Simulation summary

At the r2SCAN level, FrDy2AlO5 (R32, no. 155) (remark: 4f moments left out) shows a magnetic moment per atom of 0.00 μB/atom.
At the r2SCAN+U level, Li10Ni7Co3O20 (C2/m, no. 12) shows a magnetic moment per atom of 0.00 μB/atom.
As measured, FeVO3 (phase not stated) has a saturation moment per atom of 0.03 μB (4.2 K, at 11 kG, weak net moment, vibrating coil magnetometer). According to r2SCAN, FeVO3 (C2/m) has a magnetic moment per atom of 0.60 μB/atom.
At the r2SCAN+rVV10 level, Zn2Nb2Se5 (Pca21) shows a magnetic moment per atom of 0.00 μB/atom.
According to r2SCAN+rVV10, Hf2O3Se (P2_1/m, no. 11) has a magnetic moment per atom of 0.00 μB/atom.
At the r2SCAN+rVV10 level, MoSbS4 (P3, no. 143) shows a magnetic moment per atom of 0.00 μB/atom.
At the r2SCAN+U level, Y2MgSiO6 (P2_1, no. 4) shows a magnetic moment per atom of 0.00 μB/atom.
According to r2SCAN+rVV10, Al7Te10 (R32, no. 155) has a magnetic moment per atom of 0.00 μB/atom.
According to r2SCAN, ScRe2CoB3 (Cmcm) has a magnetic moment per atom of 0.16 μB/atom.
According to PBEsol, LaAl4Si3 (P-3, no. 147) has a magnetic moment per atom of 0.00 μB/atom.
According to r2SCAN, ZrSi6 (Cmcm, no. 63) has a magnetic moment per atom of 0.00 μB/atom.
At the r2SCAN level, InTa2N2 (P3m1, no. 156) shows a magnetic moment per atom of 0.10 μB/atom.
According to r2SCAN+rVV10, SrPrCuSe3 (Pnma, no. 62) (remark: 4f moments left out) has a magnetic moment per atom of 0.00 μB/atom.
At the r2SCAN level, Sc4InN5 (P4/nmm, no. 129) shows a magnetic moment per atom of 0.00 μB/atom.
According to r2SCAN, MoMnC (P4/mmm, no. 123) has a magnetic moment per atom of 0.00 μB/atom.
According to r2SCAN+U, CuInO3 (R3c, no. 161) has a magnetic moment per atom of 0.00 μB/atom.
At the r2SCAN level, Ca2YFe6P6 (I4/mmm, no. 139) shows a magnetic moment per atom of 0.00 μB/atom.
According to r2SCAN, Sr3TaO5 (R3, no. 146) has a magnetic moment per atom of 0.00 μB/atom.
At the r2SCAN level, Fe4CoNiPd2Al8 (I4/mmm) shows a magnetic moment per atom of 0.16 μB/atom.
At the r2SCAN level, LiFe2Pd3Al6 (C2/m, no. 12) shows a magnetic moment per atom of 0.00 μB/atom.
According to r2SCAN+rVV10, Ti2SiN4 (P2_1/c, no. 14) has a magnetic moment per atom of 0.00 μB/atom.
According to r2SCAN, Ca3LaGaSb4 (Immm) has a magnetic moment per atom of 0.00 μB/atom.
At the r2SCAN level, AuGeNbO5 (P21) shows a magnetic moment per atom of 0.00 μB/atom.
At the r2SCAN+rVV10 level, PdZrF8 (Pc, no. 7) shows a magnetic moment per atom of 0.00 μB/atom.
At the r2SCAN level, ZnHfN (I4/mmm, no. 139) shows a magnetic moment per atom of 0.00 μB/atom.
At the r2SCAN+rVV10 level, Zn3Sb2As4 (C2/c, no. 15) shows a magnetic moment per atom of 0.00 μB/atom.
According to HSE06, AlRuO4 (I4_1md, no. 109) has a magnetic moment per atom of 0.00 μB/atom.
According to r2SCAN+U, Ca4NiO5 (P-3m1, no. 164) has a magnetic moment per atom of 0.00 μB/atom.
According to r2SCAN, CoAlCrBSe6 (R3, no. 146) (remark: the magnetic order is undecided) has a magnetic moment per atom of 0.17 μB/atom.
According to r2SCAN, Hf2TiN4 (C2/m) has a magnetic moment per atom of 0.00 μB/atom.
At the r2SCAN level, Cs2BeMoO4 (F-43m, no. 216) shows a magnetic moment per atom of 0.00 μB/atom.
According to r2SCAN, HfV2Zn4 (P-6m2) has a magnetic moment per atom of 0.00 μB/atom.